Calculated properties

H/Ge(001)-(2×1), H-covered everywhere but the reaction site, reaction CH2CH(CH3)2* → H* + CH2C(CH3)2(g) (β-hydride elimination; the group's β H atom goes to the Ge atom that bore the alkyl) at the two atoms of one dimer (Ge-CH2CH(CH3)2 and Ge-H), slab model with a 2.56 nm² lateral cell by transition-state theory on HSE06-D3(BJ)//r²SCAN+rVV10 (remark: not checked against measurements) => lg(k/s⁻¹) at 300 °C -12.4, lg(k/s⁻¹) at 400 °C -8.4, lg(k/s⁻¹) at 500 °C -5.5
cubic BP, interstitial C, 1 × 10²⁰ neutral defects per cubic centimeter by PBEsol (partly with r²SCAN force constants) + T-matrix and Boltzmann transport (remark: the same calculation in r2SCAN missed its lab check; from a small supercell, whose images affect the defect strongly; the force constants are rough) => lattice thermal conductivity (LTC) at T = 200 K 166 W m-1 K-1, lattice thermal conductivity (LTC) at T = 400 K 92.2 W m-1 K-1, lattice thermal conductivity (LTC) at T = 600 K 68.9 W m-1 K-1
surface reaction AlClI* → AlCl* + I* over θ-CuAl2(101) (Al/Cu termination) by harmonic transition-state theory on r²SCAN+rVV10//rev-vdW-DF2 (remark: the same calculation in rev-vdW-DF2 missed its lab check on barriers) => log10(k_1/s⁻¹), forward step, T = 200 °C 10.6, log10(k_1/s⁻¹), forward step, T = 300 °C 11.0, log10(k_1/s⁻¹), forward step, T = 400 °C 11.2, log10 of the site-normalized backward rate constant in s⁻¹ at unit coverages, 300 °C 8.2
amorphous In-Ga-Zn oxide (In:Ga:Zn = 2:3:1), O atom (bonded to 2 In and 1 Ga; 2.99 Å from the defect) at an O vacancy with one H 2.5 Å away (charge -1; as H on metal; the missing O was bonded to 2 In, 1 Ga and 1 Zn; the metals nearest to the vacant site are In at 1.6 Å, Ga at 1.7 Å, Zn at 2.3 Å, In at 2.6 Å and In at 3.5 Å) by HSE06 on r²SCAN geometries (remark: such values missed their lab check; a learned potential made the glass; metals trap two of the electrons, and in HSE06 such forms are almost never as stable as charge +1) => electric quadrupole coupling constant C_Q of the O-17 nucleus 6.52 MHz
Y,P-codoped polar orthorhombic Hf0.5Zr0.5O2 (Pca2₁) with 6.25% Y and 6.25% P on the cation sites, unstressed, one Hf14Zr14Y2P2O64 special quasi-random structure, single-domain, long axis labelled 1, positive 3 along the polarization relative to the fluorite parent phase by DFT-PBEsol (remark: not checked against measurements) => elastic constant C44 73 GPa, elastic constant C55 63 GPa, elastic constant C66 94 GPa
α-quartz SiO2, substitutional S on the O site next to substitutional N on the O site, ground-state structure at each charge state q by DD-r²SCAN (remark: not checked against measurements) => defect relaxation volume in charge state +1 at E_F = E_VBM -5.7 Å3, relaxation volume ΔV_rel of the +1 charge state, Fermi energy at the conduction band edge 15.0 Å3, formation energy shift per percent of tensile biaxial (001) strain, q = +1, at E_F = E_V 69 meV/%, minimum ∂E_form/∂ε over orientations, uniaxial tension along [100] with lateral relaxation, charge state +1, Fermi level at E_v -18 meV/%, max. dE_f/dε over orientations (uniaxial stress ∥ [100], tensile ε > 0, q = +1, E_F = E_VBM) 63 meV/%
the aqueous reaction HF + Si(NH2)(SiH3)2(NHSiH3) → SiH3(NH2) + SiF(NH2)(SiH3)2, undissociated molecules at 1 mol/L in pure water, no explicit solvent by DLPNO-CCSD(T)/CBS//B3LYP-D4 plus ωB97M-V/SMD solvation (remark: checked against only a few measurements; the continuum hydrates HF too weakly) => change in Gibbs energy on reaction at 25 °C -71.4 kJ mol⁻¹
Si0.5Ge0.5(100)-(2×1), with one Cl on each dimer atom, etch step (*Ge)(*Si)GeCl2 + Cl(g) → (*Ge)GeCl3 + *Si• (Cl• breaking the Ge-Si back bond, from the Ge side; once the site has reacted with 1 Cl2), at a site where one Ge atom starts bonded to Cl at 2.18, Cl at 2.27, Si at 2.44, Ge at 2.53 Å, 1.22 nm² cell by HSE06-D3(BJ)//r²SCAN+rVV10 (remark: not checked against measurements; includes the strain of a crowded layer; one random arrangement of the alloy; the path was followed in a higher electronic state; without the halogen atom's spin-orbit coupling) => reaction energy relative to the separated reactants -2.17 eV
CoSi2 (Fm-3m, No. 225), cleavage fracture on a (111) plane decorated with S_Si substitutional defects, CaF2-type structure, S areal density 2.05 nm⁻² or 1 per 4 in-plane primitive cells, neutral supercell, cut between layers spaced 1.53 Å, Si outermost on both faces, S residing on the relaxed cleaved surface by DFT-r2SCAN => Bader charge on S -0.60 e, closest S-Co contact 2.222 Å, vertical position of S with respect to the outermost host atom (positive outward) 0.14 Å
reactant complex of the gas-phase protolysis Sc(MeCp)3 + HCOOH → Sc(HCOO)(MeCp)2 + MeCpH, singlet; MeCpH: 1-methylcyclopentadiene by PBE0-D3(BJ)//ωB97X-D3(BJ) (remark: not checked against measurements) => enthalpy relative to the separated reactants at 298 K -63.3 kJ mol⁻¹
4H-SiC (P63mc), F on C's site next to Ti on Si's site, 4H polytype, charge 0, spin 1/2, on the hexagonal site of Si and the quasi-cubic site of C, about Cs symmetry, nucleus: C with 4 Si at 1.85 to 1.89 Å, 3.53 Å from the atom with the most spin, mean of 2 alike by r²SCAN on HSE06 geometries (remark: in a test radical the isotropic part was over 25% off the all-electron value) => ¹³C isotropic hyperfine parameter a_iso 12.0 MHz, dipolar ¹³C hyperfine coupling constant T (A∥ = a_iso + 2T) 2.10 MHz
silicon vacancy (V_Si) in the vicinity of the Si(001)-HfO2 interface, 4.6 Å into the Si from interface 2, the lower (001) face of Si against HfO2, at a site bonded to 4 Si, Fermi level at the VBM of Si, against Si by DFT-r2SCAN (remark: one site in one model; not checked against measurements) => formation energy, charge state +2 3.90 eV, formation energy, charge state +1 3.64 eV, formation energy, charge state 0 3.41 eV
N_O with added H near the a-SiO2/a-InGaZnO4 interface, distance from interface 1 into the amorphous InGaZnO4: 3.0 Å by DFT-HSE06 (remark: one site in one model; the passivant doesn't stay bonded at the defect; this method missed its lab check) => isotropic N-14 hyperfine coupling constant of the atom with the largest spin density, charge state +5 50.3 MHz
monoclinic ZrO2 (P2_1/c, No. 14), substitutional Ti on the Zr site next to substitutional La on the Zr site, charge 0, spin 1/2, about C1 symmetry, nucleus: Zr with 7 O at 2.02 to 2.36 Å, 2.18 Å from the atom with the most spin by DFT-HSE06 (remark: a lower, rearranged state exists) => C_Q(⁹¹Zr) -41.2 MHz, asymmetry parameter of the electric-field-gradient (EFG) tensor 0.25, N↑ − N↓ in the atom's Voronoi cell -0.016 electrons, N_s↑ − N_s↓ in the atom's PAW sphere -0.003 electrons, p-orbital spin population in the atom's PAW sphere -0.001 electrons, integrated d spin density inside the atomic PAW sphere -0.012 electrons
reaction Ti(cyclo[CCHCHCHCH])(Cp)* → Ti(Cp)* + cyclo[CCHCHCHCH]* on N/Ti-terminated TiN(100) by rev-vdW-DF2 => Ti–C distance in the transition state, breaking bond 3.50 Å, imaginary frequency of the transition state (magnitude, rigid slab) 98 cm-1, Bader charge on the adsorbate in the transition state (net) -0.52 e, ZPE(TS) − ZPE(reactant state) -0.11 eV
wurtzite-type AlN with zinc substituted on 8.33% and zirconium on 8.33% of the cation sites, biaxially strained (-1%) (0001) film, single Al40Zn4Zr4N48 SQS, coherent polarization reversal through the layered hexagonal phase by r²SCAN+rVV10 => average anion displacement during polarization switching, measured against the cations 1.187 Å, path-averaged effective charge of an anion -2.94 e
SiBr2CH3* → CH3* + SiBr2* on the Mo/Si-terminated tetragonal MoSi2(110) surface by harmonic transition-state theory on optB88-vdW//rev-vdW-DF2 (remark: the same calculation in rev-vdW-DF2 missed its lab check on barriers) => log10(k_1/s⁻¹), forward step, T = 200 °C -3.9, log10(k_1/s⁻¹), forward step, T = 300 °C -1.1, log10(k_1/s⁻¹), forward step, T = 400 °C 0.9, log10 of the site-normalized backward rate constant in s⁻¹ at unit coverages, 300 °C 3.7
added carbon atom in amorphous Ti35Al15N50, in one cell, at the most stable site, with nearby atoms Al 1.91, Ti 2.04, Ti 2.07, Ti 2.14, Ti 2.32 Å away, without zero-point energy by DFT-r2SCAN (remark: not checked against measurements; a site's energy may be too low, if the glass itself settled; a most stable site has a host atom moved to another place, and a lower one may have been missed; a learned potential made the glass) => E_sol per atom at the most stable site, diamond reference -0.53 eV
gas-phase protolysis Ru(CH3)Cp(CO)2 + CH3CH2OH → Ru(CH3CH2O)Cp(CO)2 + CH4 by ωB97X-D3(BJ) => ΔS‡(298 K, 1 bar) relative to separated reactants on the singlet surface -166.6 J/(mol K), zero-point energy of the singlet transition state relative to the separated reactants -11.8 kJ mol⁻¹
Rh2Si (Pnma), Co2Si-type structure, axes b < a < c, in tension along [001], other stresses relaxed by DFT-r2SCAN => energy relative to the unstrained structure at 15% tensile strain 91.7 meV per atom, energy relative to the unstrained structure at 17.5% tensile strain 112.1 meV per atom, energy relative to the unstrained structure at 20% tensile strain 132.3 meV per atom, energy relative to the unstrained structure at 22.5% tensile strain 152.1 meV per atom
a-HfO2/ML-WS2, S atom (bonded to 3 W at 2.37 Å; 3.2 Å from the defect's centre; 1.4 Å into the monolayer WS2 from the other interface) at an S vacancy (charge 0; 1.5 Å into the monolayer WS2 from the interface) in a stack by PBEsol ΔSCF on HSE06+D3(BJ) geometries (remark: atoms' shifts narrowly missed their lab check; one small model of the interface) => S 2p CLS vs. the same atom with the defect absent -0.08 eV, S 2p initial-state shift referenced to the same atom without the defect -0.11 eV, ΔE_B^final(S 2p), screening term only, vs. the same atom without the defect 0.03 eV
F-capped Si(111) with F bonded 1:1 to the top-layer Si atoms, C atom (bonded to H and 2 C; one of 3 alike) of intact adsorbed pyridine, adsorption density 0.87 nm⁻² by r²SCAN on r²SCAN+rVV10 geometries (remark: an idealized termination) => ground-state QTAIM charge of C -0.01 e, max–min spread in initial-state C 1s chemical shifts among like atoms 0.28 eV
Pb-substituted Si3Ge (P-4m2, 3.12% of Ge atoms replaced, dopant density 3.8×10²⁰ cm⁻³), ordered-alloy model without spin-orbit coupling, periodic arrangement of neutral dopant atoms, undoped bulk r2SCAN cell dimensions by LAK on r²SCAN geometries (remark: not checked against measurements) => ΔE_VBM (doped minus undoped, host cores aligned) 0.039 eV, Bloch spectral weight of the VB edge 96 %, Pb-projected weight of the valence-band edge 3.1 %, CBM energy of the doped crystal relative to the pristine CBM, after alignment at the host cores -0.026 eV, band-unfolding weight of the CBM state 98 %, projection of the CBM state onto Pb 2.6 %
cubic GaAs, interstitial H next to substitutional O on the As site, charge +1, spin 1/2, about Cs symmetry, nucleus: Ga with 1 H at 2.26 Å and 3 As at 2.43 to 2.45 Å, with the most spin by DD-PBE0 on HSE06 geometries (remark: this charge is never the stable one; the isotropic part lacks core polarization) => ⁶⁹Ga isotropic hyperfine coupling 774 MHz, b(⁶⁹Ga) (axial hf term, A∥ = a + 2b) 88.6 MHz
Mo3Al (Pm-3n, No. 223), substitutional Pt on the Mo site, chemical potentials bounded by the elemental phases or spontaneous vacancy formation, competing compounds not considered by DFT-r2SCAN (remark: not checked against measurements) => Pt impurity formation energy in the Mo-rich limit, referenced to bulk Pt 0.31 eV, Pt impurity formation energy in the Al-rich limit, referenced to bulk Pt -0.04 eV
pristine CaO(100) surface, reaction Ca(HCOO)* + HCOOH(g) → Ca(HCOO)2* + H* (on O) at a top Ca atom (originally bonded to 5 O), periodic surface cell, 1.37 nm² in area by r²SCAN+rVV10 (remark: not checked against measurements; a state may be metastable) => reaction energy of ligand uptake -2.04 eV
gaseous AsMe2Ph, name: dimethyl(phenyl)arsine by binary-encounter-Bethe (BEB) theory on G0W0 levels//ωB97X-D3(BJ) (remark: not checked against measurements) => Maxwellian EII rate coefficient at kT_e = 2 eV 9.8e-16 m³/s, Maxwellian EII rate coefficient at kT_e = 3 eV 6.8e-15 m³/s, Maxwellian EII rate coefficient at kT_e = 5 eV 4e-14 m³/s, Maxwellian EII rate coefficient at kT_e = 10 eV 1.9e-13 m³/s
ceria (CeO2) (Fm-3m, No. 225), substitutional Mn on the Ce site by G0W0 from r²SCAN + r²SCAN relaxation energies (remark: less sure for a partly filled d or f shell; r2SCAN misplaces the host's 4f levels; a charge may not be stable; the host's gap may be too narrow; not converged with the cell's size; not checked against measurements) => (3+/2+) triple donor level above the valence band 0.43 eV
thermal ALD of RuAl on Al/Ru-terminated RuAl(110) from [RuCl2(CO)3]2, then Al(C2H5)3, doses: 10 Pa for 2 s then 100 Pa for 10 s, with 5 s purges by a mean-field microkinetic model on RPBE//rev-vdW-DF2 (worse than guessing on published processes) (remark: this model missed its lab check; growth from the precursor alone may be false; the model has no sink for the precursor's carbon, so any that stays limits growth; self-limited growth, off the film's composition, with solid C favoured; the amount may depend on the film's assumed reach) => net Al deposition per ALD cycle at 200 °C 8.3 atoms/nm², net Ru deposition per ALD cycle at 200 °C 12 atoms/nm²
wurtzite-type GaN with zinc substituted on 16.7% and titanium on 16.7% of the cation sites, biaxially strained (-2%) (0001) film, single Ga32Zn8Ti8N48 SQS, coherent polarization reversal through the layered hexagonal phase by r²SCAN+rVV10 (remark: not checked against measurements) => activation barrier for ferroelectric switching 519.3 meV per formula unit, E_reversed − E_initial (dopants fixed in place) 0.1 meV per formula unit, spontaneous polarisation along c, taken as half the switched charge 138.7 μC/cm2
wurtzite GaN (P63mc), interstitial Au, charge +2, spin 1/2, about Cs symmetry, nucleus: Ga with 4 N at 1.89 to 1.93 Å, 1.89 Å from the atom with the most spin, mean of 2 alike by DD-PBE0 on HSE06 geometries (remark: the isotropic part lacks core polarization) => ⁶⁹Ga isotropic hyperfine coupling -74.0 MHz, b(⁶⁹Ga) (axial hf term, A∥ = a + 2b) 0.96 MHz
Al(CH3)3 adsorbed on Mo(110) precovered with 8.0 Cl per nm², 1.12 nm² cell by rev-vdW-DF2 (remark: this method missed its lab check on clean surfaces; an adsorbed state may be short-lived; it binds differently on the clean surface) => adsorption energy difference from the bare surface (positive if weaker) 1.36 eV